First-principles data

With HSE06 on r²SCAN geometries, we obtain for AlAs in F-43m (in biaxial tension in (100), equal strains in the plane, free along its normal) (remark: not checked against measurements; a rough estimate, from a coarse k-mesh) a theoretical biaxial strength estimated at the peak-stress strain from r2SCAN of 14.9 GPa.
Calculations on niobium trialuminide (NbAl3) in I4/mmm, tetragonal (D0₂₂ structure, equibiaxial tension in (110), normal direction relaxed) with DFT-r2SCAN (remark: not checked against measurements; in r2SCAN an instability sets in before the peak) yield an ideal biaxial tensile strength σid (first peak in true stress) of 25.1 GPa, a nominal equibiaxial strain at the stress maximum of 18 % and an ideal strength normalized by the biaxial modulus of 0.071.